Within r²SCAN+D3(BJ), the neutral Mg_Au defect in GaAu2MgBa (I-4m2, #119) (25-atom cell, μ_i = μ_i(pure element)) is found to have a defect formation energy of 1.5 eV.